Simulation summary

We ran r2SCAN+rVV10 on recoil-free γ-ray resonance absorption by gadolinium-155 in Cs₂NaGdI₆ (cesium sodium gadolinium iodide) (No. 225) and found that its Gd Mössbauer isomer shift with respect to a source in SmPd₃ is 0.53 mm/s and its Gd quadrupole coupling constant is 0.00 mm/s.
When Pd14InSb (P4/mmm) is calculated with r2SCAN, the occupation n_4d per Pd atom is 9.3, the centroid of the occupied Pd 4d PDOS (EF = 0) is -2.51 eV, the occupation n_5s per In atom is 1.1, the centroid of the occupied In 5s PDOS (EF = 0) is -6.48 eV, the occupation n_5p per In atom is 1.9 and the centroid of the occupied In 5p PDOS (EF = 0) is -3.79 eV.